DFT results

## CsIrTaO$_{6}$ (space group No. 74)
DFT (r2SCAN) results
formation energy: -1.93 eV/atom